Simulation summary

Q: What does LAK on r2SCAN geometries give for an O atom (bonded to 1 Ga and 2 Zn; 3.58 Å from the defect) at interstitial H (charge +1; as a hydroxyl; nearest metals Ga at 2.4 Å, In at 2.6 Å, In at 2.8 Å, Zn at 2.9 Å and Ga at 3.1 Å) in amorphous InGaZnO4 (cooled at 270 K/ps) (remark: such values missed their lab check; a learned potential made the glass)?
A: The nuclear quadrupole coupling constant C_Q of ¹⁷O is -4.15 MHz.